Simulation summary

According to r2SCAN-D4//ωB97X-D3(BJ), the gas-phase dissociative ionization e⁻ + NbEtF4 → NbF4 + C2H5⁺ + 2 e⁻ (remark: not checked against measurements) has a thermochemical threshold Eth(0 K) of 10.48 eV.

At the B2GP-PLYP-D3(BJ)//ωB97X-D3(BJ) level, dissociative electron attachment to gas-phase TiF3(OH) yielding F⁻ and TiF2(OH) (remark: not checked against measurements) shows a thermochemical threshold Eth(0 K) of 2.37 eV.

According to r2SCAN+rVV10, a Hf atom (in C9H17HfN2; bonded to 2 N and 5 C, and to O of the surface) of the adsorbed product of the step O-H* + HfCp(NMe2)3 → O-Hf(C5H5)(NMe2)2* + HNMe2 on (101)-oriented α-cristobalite SiO2 with a single-silanol surface concentration of 4.9 × 10¹⁴ cm⁻² (0.61 nm⁻² coverage) (remark: the product may have lower forms) has a shortest Hf–N bond length of 2.01 Å, a longest Hf–N bond length of 2.10 Å, a shortest Hf–C bond length of 2.48 Å, a longest Hf–C bond length of 2.53 Å, a distance from adsorbate Hf to the bonded surface O atom of 1.98 Å and a height relative to the topmost heavy atom of the surface before adsorption of 1.7 Å.

At the HSE06 on r2SCAN+rVV10 geometries level, monoclinic (P21/c) ZrO2 with Ba on 3.12% of the cation sites and compensating vacancies on 1.56% of the O sites (clamped to the polar phase's (001) plane at +1% biaxial strain, in its own lowest orientation, one quasi-random Zr31BaO63 cell) (remark: not checked against measurements) shows an energy of the highest filled state with respect to the polar Pca2_1 film's, with the anions as the alignment reference of -0.02 eV and an anion-aligned conduction band edge, with the polar Pca21 film's conduction band edge as zero of 0.00 eV.

At the scalar-relativistic r2SCAN level, the Pd–Ta pair (neutral atoms, isolated) (lowest electronic state found, relative to the separated-atom limit) (remark: not checked against measurements) shows a potential energy of interaction with the atoms 0.9 Å apart of 383.0 eV and a potential energy of interaction with the atoms 1 Å apart of 229.5 eV.

According to harmonic transition-state theory on rev-vdW-DF2, the reaction Ir(hfac)(CO)2* + O* → Ir(CF3C(O)CC(CF3)O)(CO)2* + OH* on Ir(211) (hfac: hexafluoroacetylacetonate) (remark: this method missed its lab check on barriers) has a log10 of the forward rate constant in s⁻¹ at 200 °C, per site at unit coverages of -9.4, a log10 of the forward rate constant in s⁻¹ at 300 °C, per site at unit coverages of -5.5, a log10 of the forward rate constant in s⁻¹ at 400 °C, per site at unit coverages of -2.7 and a log10 of the reverse reaction rate per site in s⁻¹ at unit coverages and 300 °C of -4.1.

At the r²SCAN level, an O atom (neighbours Ga at 1.87 Å (which has 4 O), Zn at 2.10 Å (4 O), In at 2.26 Å (5 O), In at 2.30 Å (4 O); 2.08 Å from the defect) at an O vacancy (charge +1; the missing O was bonded to 2 In and 1 Ga; nearest metals In at 1.7 Å, In at 2.1 Å, Ga at 2.1 Å, Ga at 3.2 Å and Zn at 3.4 Å) in amorphous oxide with a metal composition of In:Ga:Zn = 2:1:2 (remark: not checked against measurements; a learned potential made the glass; it may ionize in a larger cell; this form is never the stable one in HSE06) shows a ¹⁷O isotropic hyperfine coupling constant of -67.7 MHz, a smallest-magnitude ¹⁷O A-tensor principal component of -56.7 MHz, a ¹⁷O hyperfine coupling Ayy (intermediate-magnitude principal value) of -57.0 MHz and a principal value of A(¹⁷O) with the largest magnitude of -89.4 MHz.

At the harmonic transition-state theory on r2SCAN+rVV10//rev-vdW-DF2 level, CH3CNCH3* → CH3CNCH2* + H* on the Al-terminated θ-CuAl2(001) surface (remark: the same calculation in rev-vdW-DF2 missed its lab check on barriers) shows a log10(k1/s⁻¹), forward step, T = 200 °C of 3.8, a log10(k1/s⁻¹), forward step, T = 300 °C of 5.2, a log10(k1/s⁻¹), forward step, T = 400 °C of 6.3 and a log10 of the reverse reaction rate per site in s⁻¹ at unit coverages and 300 °C of 7.3.

At the PBE0-D3(BJ) level, the gas-phase reaction Co(CO)3(NO) → Co(CO)2(NO) + CO shows a reactant Co-C distance to the leaving group of 1.803 Å, a summed Wiberg-Mayer bond order to the departing ligand of 0.65, an inverse compliance constant of the breaking bond of 228 N/m, a q_Bader(LG), reactant (LG = leaving group) of -0.13 e and a De to unrelaxed fragments of 171 kJ/mol.

At the r²SCAN level, an O atom (bonded to 2 In, 1 Ga and 1 Zn; 3.44 Å from the defect) at an O vacancy holding one H (charge +1; as H on metal; the missing O was bonded to 1 In, 1 Ga and 2 Zn; nearest metals Zn at 1.8 Å, Zn at 2.1 Å, In at 2.5 Å, Ga at 2.9 Å and Zn at 3.4 Å) in amorphous oxide with a metal composition of In:Ga:Zn = 4:2:3 (remark: not checked against measurements; a learned potential made the glass; without the cell's charged background, about 0.2 eV higher per unit of positive charge; with the core hole its sign may differ) shows an O 1s binding energy shift in the initial-state approximation, relative to the O mean in the pristine film of 0.82 eV and an O 1s BE shift (initial state only, same atom, defective minus pristine) of -0.12 eV.

According to PBEsol, tetragonal (P42/nmc) Hf0.5Zr0.5O2 with Al on 6.25% of the cation sites and compensating vacancies on 1.56% of the O sites (clamped to the polar phase's (001) plane at 0% biaxial strain, in its own lowest orientation, one quasi-random Hf15Zr15Al2O63 cell) (remark: the same calculation in r2SCAN+rVV10 missed its lab check; the tetragonal cell is distorted, and is tetragonal only on average) has an energy referenced to the polar Pca21 film of 13.0 meV per formula unit.

According to RPBE on r2SCAN+rVV10 geometries, an MFM capacitor at 0 V (ferroelectric: Pca21 ZrO2 (001), both electrodes: Co-terminated CoSi2 (001)) (8 cation layers thick, fluorite-type CoSi2 strained to match the film, abrupt interfaces, single domain, polarization relative to cubic fluorite) (remark: not checked against measurements) has an out-of-plane electric field Ez inside the film (negative if antiparallel to P) of 5.9 MV/cm.